r2SCAN meta-GGA gives HfGeO4 (I41/a) (remark: without LO-TO splitting) an ω_max(Γ) of 800 cm-1.